{"formula": "Ta2NbAsB2", "sg": "Amm2", "case": "on the lattice of Ta2NbAsP2", "xc": "LDA", "computed band gap Eg [eV]": 0.0}
{"formula": "CrNi5", "sg": "P4/mmm, #123", "xc": "LDA", "computed band gap Eg [eV]": 0.0}